First-principles data

Task: estimate the r2SCAN result for Co2NbTe6 (space group P63/mmc) (remark: the magnetic order is undecided).
Answer: largest atomic moment 0.55 μB, magnetisation 0.04 T, size of the spin polarisation at Fermi level 25 % and lead of parallel spins over the best other order 0.0 meV per magnetic atom

Task: estimate the r2SCAN result for FeCoMg2LiS5 (space group P1, no. 1).
Answer: shear modulus 20 GPa and Young's modulus 53 GPa

Task: estimate the r2SCAN result for MoO (space group P-1, no. 2).
Answer: density 7.67 g/cm³, energy above competing phases 92 meV/atom, cohesive energy 5.73 eV/atom and states at Fermi level 0.32 per eV per atom

Q: What does r2SCAN+rVV10 give for InHfPo (space group P4/nmm, no. 129)?
A: The volume is 24.8 Å³ per atom.

Task: estimate the r2SCAN result for Fe2Mo2SiAs (space group Pmc2_1, no. 26).
Answer: largest atomic moment 2.58 μB, magnetisation 0.00 T, size of the spin polarisation at Fermi level 0.00 % and lead of parallel spins over the best other order -43 meV per magnetic atom

Q: What does r2SCAN give for AuFeSi2 (space group P4/mmm, no. 123)?
A: The density is 9.37 g/cm³, the energy above competing phases is 76 meV/atom, the cohesive energy is 4.49 eV/atom and the states at Fermi level is 0.25 per eV per atom.

Q: What does r2SCAN give for Au2CrV4Nb (space group P-4m2, no. 115) (remark: the magnetic order is undecided)?
A: The largest atomic moment is 2.37 μB, the magnetisation is 0.20 T, the size of the spin polarisation at Fermi level is 7 % and the lead of parallel spins over the best other order is -74 meV per magnetic atom.

Q: What does r2SCAN give for the (112) surface of Pd2Pt2In (space group C2/c)?
A: The work function is 5.03 eV.

Task: estimate the r2SCAN result for rutile TiO2.
Answer: bulk modulus 235 GPa
Experimentally, it has a bulk modulus of 222 GPa (rutile, isothermal, K' fixed at 4, high-pressure compression).

Q: What does r2SCAN give for YZn4Ge2 (space group P42/mnm)?
A: The density is 6.77 g/cm³, the energy above competing phases is 93 meV/atom, the cohesive energy is 2.80 eV/atom and the states at Fermi level is 0.19 per eV per atom.

Q: What does r2SCAN give for BaHgGe2O6 (space group P-31m)?
A: The calculated band gap is 2.27 eV.

Q: What does r2SCAN give for GaNi2Ta3 (space group C2/m, no. 12)?
A: The formation energy is -0.32 eV per atom.

Q: What does r2SCAN give for Li2AcV2O6 (space group Pmma)?
A: The volume is 10.9 Å³ per atom.

Q: What does r2SCAN give for SrCdInBi2 (space group R-3m)?
A: The shear modulus is 17 GPa and the Young's modulus is 45 GPa.

Q: What does r2SCAN give for Cu2Ti2O5 (space group C2)?
A: The calculated least direct gap is 1.44 eV.

Task: estimate the r2SCAN+U result for NiLuO2 (space group C2/m, no. 12).
Answer: bulk modulus 134 GPa

Q: What does HSE06 give for BiPb2TlO4 (space group P4mm, no. 99)?
A: The calculated band gap is 1.84 eV.

Task: estimate the PET-OMat, harmonic, on a structure that the potential relaxed and DFT didn't result for Ru2IrO7 (space group Pnma).
Answer: lowest optical phonon at Γ (negative if imaginary) by a learned potential 44 cm⁻¹, highest phonon at Γ without the LO shift by a learned potential 734 cm⁻¹, lowest phonon among the waves that double the cell (negative if imaginary) by a learned potential 27 cm⁻¹, most imaginary phonon (negative, or 0 if there is none) by a learned potential 0 cm⁻¹, top of the phonon spectrum by a learned potential 737 cm⁻¹ and mean phonon frequency by a learned potential 389 cm⁻¹

Task: estimate the r2SCAN result for Bi4Sn3Ba3 (space group P2_1/m, no. 11).
Answer: volume 38.2 Å³ per atom

Q: What does r2SCAN+U give for Li2NiFe2O5 (space group C2/c)?
A: The largest atomic moment is 3.95 μB, the magnetisation is 0.00 T and the lead of parallel spins over the best other order is -133 meV per magnetic atom.

Q: What does r2SCAN give for WBe3N4 (space group I-42m, no. 121)?
A: The bulk modulus is 195 GPa.

Q: What does r2SCAN give for Nb8Si (space group C2/m)?
A: The volume is 17.6 Å³ per atom.

Q: What does r2SCAN give for the (213) surface of Mn2ZnGa (space group I4/mmm)?
A: The surface energy is 1.46 J/m².

Q: What does r2SCAN+U give for SrBiCoSbO6 (space group Pc)?
A: The largest atomic moment is 2.62 μB, the magnetisation is 0.00 T and the lead of parallel spins over the best other order is -6 meV per magnetic atom.

Task: estimate the r2SCAN result for BiAgF4 (space group I4_1/amd, no. 141).
Answer: volume 15.1 Å³ per atom

Q: What does r2SCAN give for ZnAg3O2 (space group Pmm2, no. 25)?
A: The volume is 14.6 Å³ per atom.

Task: estimate the OFR2 result for L10 NiPt (space group P4/mmm).
Answer: density 16.32 g/cm³ and states at Fermi level 1.17 per eV per atom

Task: estimate the r2SCAN+U result for CrOF (space group Pmn2_1, no. 31).
Answer: volume 10.5 Å³ per atom

Q: What does r2SCAN give for CuPtTa (space group Pnma, no. 62)?
A: The shear modulus is 68 GPa and the Young's modulus is 185 GPa.

Task: estimate the r2SCAN+rVV10 result for InZnAg2 (space group P4/mmm, no. 123).
Answer: calculated band gap 0.00 eV

Task: estimate the r2SCAN result for AlB3O6 (space group C2/c, no. 15).
Answer: shear modulus 189 GPa and Young's modulus 448 GPa

Task: estimate the r2SCAN result for Ti3MoAl2 (space group P-3m1).
Answer: density 5.10 g/cm³, cohesive energy 4.90 eV/atom and states at Fermi level 0.344 per eV per atom